Computed values

| crystal | space group | system | experiment | theory | remark | conduction-band effective mass [mₑ] |
|---|---|---|---|---|---|---|
| Ga2Te5 | I4/m | +1% uniaxial strain along [100] | - | DFT-PBEsol | doubtful | 0.15 |
| C4H3N3 | Pc | +4.5% uniaxial strain along [001] | - | r²SCAN+D3(BJ) | doubtful | 3.27 |
| RbAuF6 | R-3m | - | - | MGGAC | doubtful | 3.79 |
| C9H7N5 | P-1 | at 3 GPa | - | DFT (LDA) | - | 2.71 |
| Ga2TeSe2 | P1 | +2.4% biaxial strain in the (001) plane, other dimensions held | - | DFT-r2SCAN | - | 0.19 |
| Rb2NaNbO4 | I-42m | - | - | DFT-HSE06 | - | 0.61 |
| CSe2 | P42/mnm | at 6 GPa | - | HLE17 | - | 0.74 |
| C8H12 | C2/c | - | - | HSE06+D3(BJ) | - | 2.91 |
| MgCd2Zn3Te6 | Cm | -0.75% biaxial strain in the (010) plane | - | DFT-r2SCAN | - | 0.12 |
| 15R-silicon carbide | R3m | -0.8% uniaxial strain along [1-100] | unstrained SiC (15R, R3m): electron mass = 1 m_e | DFT-r2SCAN | - | 0.35 |
| Al5P2As2Sb | R3m | - | - | DFT-PBEsol | doubtful: the gap is so narrow that the bands may be inverted | 0.32 |
| rhombohedral perovskite BiAlO3 | - | +2.4% uniaxial strain along [11-20] | - | DFT-r2SCAN | - | 0.36 |
| MgCd5ZnTe7 | R3m | +2% uniaxial strain along [11-20], other dimensions held | - | DFT-r2SCAN | - | 0.11 |
| sodium selenide (Na2Se) | Pn-3m | - | - | AM05 | - | 0.31 |
| CH4N2Se | P2_12_12 | - | - | vdW-DF-cx | - | 1.32 |
| Si2H8NO2P | P2_1/c | - | - | DFT (LDA) | - | 1.23 |
| CaLa2SnO6 | R-3 | - | - | DFT-PBEsol | - | 0.55 |
| Ba2CoZnO2S2 | P3m1 | +2.4% biaxial strain in the (0001) plane | - | DFT-PBEsol | doubtful | 6.91 |
| Mg3Ga2P4 | C2/c | at 6 GPa | - | DFT-PBEsol | - | 0.32 |
| RbKHfCl6 | I-4 | - | - | DFT-r2SCAN | doubtful | 2.11 |
| Cs2LiFeCl6 | Fm-3m | - | - | optPBE-vdW | not the ground state; doubtful | 3.26 |
| MgTa2S4 | Pnnm | - | - | SOGGA | doubtful | 0.47 |
| carbon disulfide (CS2) | P4_2/mnm | at 1 GPa | - | DFT (LDA) | - | 0.73 |
| tin(IV) fluoride (SnF4) | C2/c | - | - | MGGAC | - | 0.53 |
| methane (CH4) | I-43m | at 1 GPa | - | DFT (LDA) | - | 0.63 |
| Cd5ZnSSe5 | P3m1 | -3% biaxial strain in the (0001) plane, other dimensions held | - | DFT-r2SCAN | - | 0.12 |
| MgAg2ZrSe4 | I-4 | +3.6% biaxial strain in the (001) plane, other dimensions held | - | DFT-r2SCAN | - | 0.73 |
| Na4CsH5 | R-3m | - | - | DFT (LDA) | - | 0.52 |
| scandium(III) sulfide (Sc2S3) | Fddd | at 1 GPa | - | DFT-PBEsol | doubtful | 0.39 |
| C20H13Br2As | P-1 | - | - | DFT (LDA) | - | 2.82 |
| Y3In2N5 | Immm | - | - | DFT-PBEsol | - | 0.14 |
| zirconium molybdate (ZrMo2O8) | C2/m | +1.6% uniaxial strain along [001] | - | rev-vdW-DF2 | - | 1.01 |